First-principles data

hydroxylated bixbyite In$_{2}$O$_{3}$(111) with 3.4×10¹⁴ cm⁻² bridging OH groups, reaction OH* + phenol → OPh* + H2O (surface group's replacement), 1.78 nm² surface cell by r2SCAN+rVV10 (remark: the product isn't quite the equation's) => zero-point correction to the reaction energy (from the separated reactants to the separated products) -0.09 eV
wurtzite-type AlN with indium substituted on 8.33% and lutetium on 8.33% of the cation sites, stress-free, single Al$_{40}$In$_{4}$Lu$_{4}$N$_{48}$ special quasirandom structure, lowest-barrier path found without constraints for polarization reversal in 48 formula units by r2SCAN+rVV10 (remark: not checked against measurements) => switching barrier 86.5 meV per formula unit
reaction Ta(NH2)Cp2* + H* → Ta(NH2)(Cp)* + CpH* on N-terminated ε-TaN(10-11) by rev-vdW-DF2 (remark: this method puts whole depositions too far uphill) => reaction energy (each species adsorbed separately) -0.39 eV
reaction Ru(cyclo[CH2CHCHCHCHCH])(cymene)* → Ru(cymene)* + cyclo[CH2CHCHCHCHCH]* on Ru(10-11), cymene: p-cymene by harmonic transition-state theory on r2SCAN+rVV10//rev-vdW-DF2 (remark: the same calculation in rev-vdW-DF2 missed its lab check on barriers; an adsorbate's ring lies on the surface, and has nearly left its metal; only an estimate, as no saddle converged) => log10 of the forward rate constant in s⁻¹ (200 °C) 11.0, log10 of the forward rate constant in s⁻¹ (300 °C) 11.3, log10 of the forward rate constant in s⁻¹ (400 °C) 11.5
a-Ga-Zn-O (cation ratio Ga:Zn = 2:1), O atom (of a hydroxyl; neighbours Ga at 1.87 Å (which has 5 O), Ga at 1.98 Å (5 O); H at 0.980 Å; 0.98 Å from the defect) at interstitial H (charge +1; as a hydroxyl; nearest metals Ga at 2.4 Å, Zn at 2.5 Å, Ga at 2.6 Å, Ga at 3.0 Å and Ga at 3.1 Å) by r2SCAN with half a core hole (remark: such values missed their lab check; a learned potential made the glass) => shift of the onset of the O K-edge absorption (relative to the same atom without the defect) 1.85 eV, shift of the centroid of the O K-edge absorption (relative to the same atom without the defect) 1.32 eV
amorphous indium gallium zinc oxide with an atomic ratio of In:Ga:Zn = 1:4:1, Ga atom (bonded to 4 O; to 5 O without the defect; 2.92 Å from the defect) at an O vacancy holding two H (charge +2; as one H on metal and a hydroxyl; the missing O was bonded to 1 In, 1 Ga and 1 Zn; nearest metals Ga at 2.0 Å, In at 2.2 Å, Zn at 2.2 Å, Ga at 3.2 Å and Ga at 3.8 Å) by r2SCAN meta-GGA (remark: not checked against measurements; a learned potential made the glass; without the cell's charged background, about 0.2 eV higher per unit of positive charge; with the core hole its sign may differ) => initial-state Ga 1s binding-energy shift (relative to its element's mean in the defect-free film) 0.46 eV, initial-state Ga 1s binding-energy shift (relative to the same atom without the defect) 0.71 eV
reaction Al(CH3)3* → Al(CH3)2* + CH3* on Al-terminated γ-TiAl(110) precovered with 4.4 N(CH3)2 per nm², surface cell area 1.37 nm² by harmonic transition-state theory on r2SCAN+rVV10//rev-vdW-DF2 (remark: the same calculation in rev-vdW-DF2 missed its lab check on clean surfaces' barriers; the saddle has no imaginary mode on a rigid slab; the layer rearranges into a higher form than its reference, and a lower one may exist; the slab's lower magnetic state isn't used) => log10 of the reaction probability per collision from the gas (300 °C, if the layer doesn't block it) -14.8
bare Mo(110), band of the rock of CH2 bonded to C and two Mo (mixed with the twist of CH2 bonded to C and two Mo; one mode per cell) at the reacting site after the step Et* → CH2=CH2* + H* (earlier: Et is adsorbed alone), 1.1 nm² cell by rev-vdW-DF2 (remark: such values missed their lab check in r2SCAN+rVV10; the product may have lower forms) => harmonic wavenumber 581 cm-1
MgO(100) surface without adsorbates, one impact of a neutral 50 eV Ar atom, incident along the normal, on a line that passes 0.62 Å from O at the top and 1.48 Å from Mg at the top, slab at 0 K by r2SCAN meta-GGA (remark: not checked against measurements; one trajectory, not a mean) => lasting energy change (of the relaxed slab and whatever left it, at rest, over the untouched slab and the free projectile) 13.44 eV
Ga dangling bond with three N back-bonds and added SH near the Si$_{3}$N$_{4}$ interface on the polar faces of GaN, Si$_{3}$N$_{4}$/GaN interface 1, gallium-polar (0001) orientation of the GaN, 0.6 Å into the GaN by TASK (remark: one site in one model; a metastable level in HSE06; the glass itself may hold the carrier; a lower structure may be missing; the passivant also bonds to other atoms; a nearby site is lower; a lower state of another sort isn't counted; the defect moves or rebonds away from this site; the carrier is trapped on other atoms nearby; its depth differs with its charge; the same calculation in HSE06 missed its lab check) => transition level above valence band of GaN (+1/0) 0.28 eV
AlRh (space group Pm$\bar{3}$m, #221), sodium diffusion by exchange with a vacancy, substitutional on the Al site, paired with V_Al by PBEsol on r2SCAN geometries (remark: not checked against measurements) => solute-vacancy binding energy (positive if they attract) -0.18 eV
zinc-blende GaSb (space group F$\bar{4}$3m, #216), beryllium-on-gallium substitution next to a missing antimony atom, charge 0, Cs symmetry, local vibrational mode: the 3rd highest of 3 by r2SCAN meta-GGA => harmonic wavenumber 260 cm-1, harmonic wavenumber (64-site cell, one k-point) 264 cm-1
bare (111) face of Cu$_{2}$O, Si atom (in C6H16NSi; bonded to 2 H and N, and to O and Cu of the surface) of reacted SiH3(NiPr2) (split into C6H16NSi (on Cu and O) and H (on Cu)), surface concentration Γ = 0.81 nm⁻² by HSE06 ΔSCF on r2SCAN+rVV10 geometries (remark: not checked against measurements; another termination may be more stable; the surface is metastable, as it has a lower form; includes a rearrangement of the slab; other products may be lower) => core-level Si 2p3/2 binding-energy shift (relative to Si bonded to 3 H and N in gaseous SiH3(NiPr2)) 0.43 eV
amorphous In-Ga-Zn oxide (In:Ga:Zn = 3:1:1), In atom (bonded to 6 O at 2.13 to 2.24 Å), defect-free, quenched sample 6 by LAK on r2SCAN geometries (remark: such values missed their lab check, which had only other elements; a learned potential made the glass) => quadrupole coupling C_Q of ¹¹⁵In 143 MHz
reaction Ni(CH2CHCH2)(Cp)* → Ni(CH2CHCH2)* + (Cp)* on Si-terminated NiSi2(111) precovered with 7.8 Cl per nm², surface cell area 1.15 nm² by r2SCAN+rVV10//rev-vdW-DF2 (remark: the same calculation in rev-vdW-DF2 missed its lab check on clean surfaces' barriers; the surface itself rearranges; the layer rearranges into a higher form than its reference, and a lower one may exist; DFT didn't follow the whole path) => activation barrier from the adsorbed reactant 2.77 eV, energy of the transition state relative to the gas-phase reactant 2.04 eV
clean Si(001)-2×1, band of the symmetric Si-C stretch of C bonded to four Si (mixed with the motion of the slab's own bonds; skeletal bend at C bonded to four Si; one mode per cell) at the reacting site after the step SiH2Cl2(g) → SiHCl2* + H* (at the two atoms of one dimer (bare Si and bare C)), 2.4 nm² cell by DFT (PBEsol) (remark: the product may have lower forms) => mean length of the stretching bonds 1.959 Å
low-cristobalite SiO$_{2}$(101) carrying 4.9 single (Q³) SiOH groups per 100 Å², reaction In-O-H* + SiH3(NiPr2) → In-O-SiH3* + HNiPr2 (next cycle's ligand exchange; following O-H* + InMe3 → O-InMe2* + CH4 and then O-InMe2* + H2O → O-InMe(OH)* + CH4 and then O-InMe(OH)* + H2O → O-In(OH)2* + CH4; the grafted In is bonded to one O and one OH of the surface), 1.63 nm² supercell by r2SCAN+rVV10 (remark: the starting surface has a lower form) => lower bound on the transition state's imaginary frequency 632 cm-1
As• defect bonded to one each of Al, Ga and In near the Al$_{2}$O$_{3}$/In$_{0.5}$Ga$_{0.5}$As(001) (As-terminated) interface, 1.1 Å into the In0.5Ga0.5As from interface 1, the upper As-terminated (001) face of In0.5Ga0.5As against Al2O3, total charge 0, reaction: among the atoms of As• + NH3, a step that breaks As-As and N-H and forms As-H and As-N by LC-ωPBE + transition-state theory with a kT/h prefactor (remark: one path at one site in one model; a more direct path may be much lower; an end point may not be fully relaxed; not checked against measurements) => log10 of the zero-point-corrected forward rate per second (at 125 °C) -0.2, log10 of the zero-point-corrected forward rate per second (at 400 °C) 5.4, log10 of the zero-point-corrected reverse rate per second (at 125 °C) 6.3, log10 of the zero-point-corrected reverse rate per second (at 400 °C) 9.2
reaction [Cu(C$_{6}$H$_{5}$N$_{3}$)(H$_{2}$O)$_{5}$]²⁺ + C$_{6}$H$_{5}$N$_{3}$ ⇌ [Cu(C$_{6}$H$_{5}$N$_{3}$)$_{2}$(H$_{2}$O)$_{4}$]²⁺ + H$_{2}$O in aqueous solution, ligand, in any protonation state: benzotriazole by ωB97M-V/C-PCM//B3LYP-D4 with no outer waters (remark: the same calculation in ωB97M-V/SMD missed its lab check; a structure keeps a stray imaginary mode) => log10 of the binding constant at 25 °C 3.3
amorphous indium gallium zinc oxide with an atomic ratio of In:Ga:Zn = 10:1:1, Ga atom (bonded to 4 O; to 5 O without the defect; 3.81 Å from the defect) at interstitial H (charge -1; as a hydroxyl; nearest metals In at 2.5 Å, In at 2.6 Å, In at 2.7 Å, In at 2.7 Å and In at 3.0 Å) by HSE06 on r2SCAN geometries (remark: such values missed their lab check; a learned potential made the glass; it may ionize in a larger cell; metals trap two of the electrons, and in HSE06 such forms are almost never as stable as charge +1; includes a lasting rearrangement of the glass) => quadrupole coupling C_Q of ⁷¹Ga 27.1 MHz
reaction Ir(EtCp)(chd)* + O* → Ir(EtCp)* + cyclo[CH(O)CHCH2CH2CHCH]* on Ir(100), chd: 1,3-cyclohexadiene by harmonic transition-state theory on optB88-vdW//rev-vdW-DF2 (remark: the same calculation in rev-vdW-DF2 missed its lab check on barriers; an adsorbed state has a lower form, perhaps behind a barrier; the path may rise further; only an estimate, as no saddle converged) => log10 of the forward rate constant in s⁻¹ (200 °C, per site at unit coverages) -4.8, log10 of the forward rate constant in s⁻¹ (300 °C, per site at unit coverages) -1.9, log10 of the forward rate constant in s⁻¹ (400 °C, per site at unit coverages) 0.2
wurtzite ZnO (space group P6$_{3}$mc, #186), silver-on-zinc substitution next to a sodium-on-zinc substitution, charge -1, Cs symmetry, atom: the defect's Na, with 4 O as neighbours by RPBE at r2SCAN's lattice => single-atom (Einstein) wavenumber (stiffest axis, with all other atoms held) 310 cm-1
a-Ga-Zn-O (cation ratio Ga:Zn = 1:2), O atom (bonded to 1 Ga and 3 Zn; 3.86 Å from the defect) at an O vacancy holding one H (charge +1; as H on metal; the missing O was bonded to 2 Ga and 1 Zn; nearest metals Zn at 1.9 Å, Ga at 2.0 Å, Ga at 2.4 Å, Zn at 3.2 Å and Ga at 3.3 Å) by r2SCAN meta-GGA (remark: such values missed their lab check; a learned potential made the glass) => quadrupole coupling C_Q of ¹⁷O -2.11 MHz, field-gradient asymmetry η 0.86
aqueous cleavage of the B-O bond of BF2-OSi(OH)3 (a cluster model of borosilicate glass) by HO2⁻ (keeping its O-O bond), microsolvated by 3 extra waters, 1 mol/L etchant, associative route by B3LYP-D4/C-PCM (remark: this method missed its lab check; rough, as its top isn't a saddle) => Gibbs energy rise at 25 °C (between the two points that set ωB97M-V's barrier) 108.6 kJ/mol